| formula | space group | system | functional | remark | result | experiment |
|---|---|---|---|---|---|---|
| Bi2S2Te | I41md | - | LDA | - | calculated minimum direct band gap 1.317 eV | - |
| MoB2 | P63/mmc | - | r2SCAN+rVV10 | - | elastic constant C33 706.7 GPa; elastic constant C44 235.0 GPa; Voigt-Reuss-Hill Poisson ratio ν_VRH 0.200; longitudinal sound speed in the polycrystalline material 9.391 km/s; shear sound speed (polycrystalline) 5.753 km/s; Θ_D (elastic) 906.1 K | MoB2 (phase not stated): Debye temperature = 534 K (calorimetric, low temperature, acoustic modes only convention, low-temperature heat capacity) |
| TaNb3As2P2 | Cm | (010) in-plane biaxial strain of +2.25% | PBEsol | - | a-axis lattice constant 12.20 angstrom; b-axis lattice constant 3.311 angstrom; c-axis length 6.907 angstrom; mass density 8.333 g/cm3; mean nearest-neighbour (NN) spacing 2.562 angstrom; minimum first-shell coordination distance d_min of Nb 2.539 angstrom | - |
| ScCo3P2 | P6/mmm | - | PBE | - | calculated band-gap energy 0.00 eV | - |
| Hf3VSe8 | - | two-dimensional crystal, both in-plane lattice constants changed by +1.6% | revPBE | doubtful | calculated band-gap energy 0.00 eV | - |
| SrTiO3 | Imma | -2.4% (001) biaxial strain, out-of-plane dimension fixed | PBE | - | lowest zone-centre optic mode frequency (negative when imaginary) 38.11 cm⁻¹; mean clamped-ion dielectric constant 6.277; directionally averaged long-wavelength refractive index 2.505 | unstrained SrTiO3 (Pm-3m): electronic permittivity = 6.2 (from n squared); unstrained SrTiO3 (cubic, Pm-3m): refractive index = 2.41 (298 K) |
| Al4P2AsSb | Amm2 | - | PBE | without LO-TO splitting | top zone-centre optical mode 401 cm⁻¹ | - |
| BaAl2ZrO6 | R32 | - | PBE | - | mass density 5.604 g/cm3; mean nearest-neighbour (NN) spacing 2.017 angstrom; a-axis lattice constant 5.402 angstrom; c-axis length 13.32 angstrom; average Ba-site bond length (3 nearest neighbors) 2.514 angstrom | - |
| CoNi4Si10 | I4/m | (001) in-plane biaxial strain of -2% | PBEsol | - | mean atomic volume 12.6 Å3/atom | - |
| Zr2WSiO8 | R3m | - | PBEsol | doubtful: a missing or small moment may come from starting with too little spin, or none | average DOS within approximately ±0.4 eV of the Fermi level 0.347 states/eV per atom | - |
| Pb2ZrRuO6 | R3m | - | PBE | - | mean atomic volume 13.7 Å3/atom | - |
| Sc3AlN | Pm-3m | - | r2SCAN | - | mean atomic volume 17.2 Å3/atom | - |